Calculated properties

Q: What does r2SCAN give for Ru$_{3}$Co$_{3}$ScP$_{4}$ (P$\bar{6}$m2)?
A: The plasma frequency ω$_{p}$ is 1.65 eV, the root-mean-square Fermi velocity is 1.71 ×10⁵ m/s, the electrical resistivity times electron MFP is 33.4 ×10⁻¹⁶ Ω m², the smallest intraband plasma frequency is 1.21 eV, the maximum Drude plasma frequency is 2.29 eV and the product of resistivity and electron mean free path along the most favourable axis is 17.6 ×10⁻¹⁶ Ω m².